| crystal | space group | system | functional | remark | result |
|---|---|---|---|---|---|
| tetragonal BaMg2Ga2N4 | P4/m | - | r²SCAN+rVV10 | - | magnetic moment per atom 0.00 μ_B/atom |
| hexagonal CaZn2 | P63/mmc | - | r²SCAN | - | crystal density 4.86 g/cm^3; energy relative to the most stable decomposition products 21 meV/atom; cohesive energy of the solid 1.97 eV atom⁻¹; DOS at EF 0.43 per eV per atom |
| orthorhombic SrPtIn4 | Cmcm | - | r²SCAN | - | compression modulus 61 GPa |
| monoclinic Sr3AgSn3 | C2/m | neutral Sn monovacancy (V_Sn) | GGA-PBEsol | - | change in net magnetic moment per vacancy 0.00 μ_B |
| rhombohedral Hf3Fe8Ga | R3m | (0001) slab | r²SCAN | - | E_surf 1.92 J/m² |
| hexagonal LuFe2 | P63/mmc | - | r²SCAN | - | crystal density 10.06 g/cm^3; energy relative to the most stable decomposition products 20 meV/atom; cohesive energy of the solid 4.60 eV atom⁻¹; DOS at EF 0.97 per eV per atom |
| orthorhombic CaRhIn | Pnma | - | r²SCAN | - | compression modulus 78 GPa |
| orthorhombic ZrBi | Cmcm | (010) slab | r²SCAN | - | adsorption energy of intact NH3 (r²SCAN) -1.27 eV |
| monoclinic rubidium thulium double tungstate | C2/c | - | HSE | 4f levels left out | computed E_gap 5.11 eV |
| orthorhombic strontium metasilicate | P212121 | - | r²SCAN | - | G 38 GPa; modulus of elasticity 94 GPa |
| orthorhombic Sc3TaN4 | Cmmm | (201) slab | BEEF-vdW, on RPBE's structures | - | O adsorption energy (BEEF-vdW) -1.21 eV |
| Pd6SnSb | P4/mmm | - | r²SCAN | - | E_form -0.43 eV atom⁻¹ |